Simulation summary

Formula & Space group & Theory & Enthalpy of formation [eV atom⁻¹] \\
\hline
Sc$_8$As$_3$SeS$_4$ & R$\bar{3}$m & r²SCAN & -1.90 \\
MnPd$_7$Sb$_2$As$_2$ & I4/mmm & r²SCAN & -0.36 \\
YScZr$_2$Sb$_2$ & I4mm & r²SCAN & -0.87 \\
Sr4InSnN2 & Amm2 & r2SCAN+rVV10 & -0.73 \\
Mn$_3$Pd$_5$ & Cmmm & r²SCAN & -0.48 \\
Li$_2$SrCl$_4$ & I$\bar{4}$2d & r²SCAN & -2.37 \\
Ni8Pt6Al & P-1 & r²SCAN & -0.22 \\
K$_2$SnCl$_4$ & Cmmm & r2SCAN+rVV10 & -1.80 \\
CsHIBr & Pm & r2SCAN+rVV10 & -1.01 \\
Ba$_3$Pd$_2$PaO$_9$ & P$\bar{3}$m1 & r²SCAN & -2.39 \\
Yb$_2$V$_2$O$_7$ & Fd$\bar{3}$m & r2SCAN+U & -3.02 \\
Ti2Nb4C3P3 & C2/c & r²SCAN & -1.01 \\
La$_3$Pd$_4$Ga$_4$ & Immm & r²SCAN & -0.86 \\
La$_5$Se$_7$ & C2/m & r2SCAN+rVV10 & -2.31 \\
KNaAgCl$_3$ & P2$_1$/m & r2SCAN+rVV10 & -1.66 \\
Na2U2HfS6 & C2/m & r²SCAN & -1.76 \\